First-principles data

Calculations on Mo(CH₃)Cl₄ + Al(CH₃)₃ → Mo(CH₃)₂Cl₃ + Al(CH₃)₂Cl (gas-phase ligand exchange) with ωB97M-V//ωB97X-D3(BJ) yield a κ_Eckart (highest TS, 100 °C) of 1, a κ_Eckart (highest TS, 200 °C) of 1, a κ_Eckart (highest TS, 300 °C) of 1 and a κ_Eckart (highest TS, 400 °C) of 1.
Calculations on the gas-phase reaction MoH2Cp2 + C6H5OH → MoH2(OC6H5)Cp + CpH (second reactant: a molecular model of a phenolic hydroxyl; surface modeled: an oxidised carbon mask, or a resist) with ωB97M-V//ωB97X-D3(BJ) yield a κ_Eckart (highest TS, 100 °C) of 3.1, a κ_Eckart (highest TS, 200 °C) of 2, a κ_Eckart (highest TS, 300 °C) of 1.6 and a κ_Eckart (highest TS, 400 °C) of 1.4.
Calculations on the gas-phase reaction Cu(acac) + Si₂H₆ → Cu(SiH₃)₂(acac) (acac: acetylacetonate) with ωB97M-V//ωB97X-D3(BJ) yield a κ_Eckart (highest TS, 100 °C) of 1, a κ_Eckart (highest TS, 200 °C) of 1, a κ_Eckart (highest TS, 300 °C) of 1 and a κ_Eckart (highest TS, 400 °C) of 1.
With ωB97M-V//ωB97X-D3(BJ), we obtain for the gas-phase protolysis BH2Br + H2 → BH3 + HBr a κ_Eckart (highest TS, 100 °C) of 1.3, a κ_Eckart (highest TS, 200 °C) of 1.2, a κ_Eckart (highest TS, 300 °C) of 1.1 and a κ_Eckart (highest TS, 400 °C) of 1.1.